First-principles data

Within HISS, an interstitial O atom close to the interface of amorphous HfO2 with single-layer WS2 (3.7 Å into the amorphous HfO2 from interface 2, bonded to 2 Hf at charge 0, bonded to 4 Hf at charge -2, Fermi level at the VBM of monolayer WS2, against O2 molecules) (remark: one site in one model; the defect moves or rebonds away from this site; not checked against measurements) is found to have a formation energy, charge state 0 of 0.85 eV.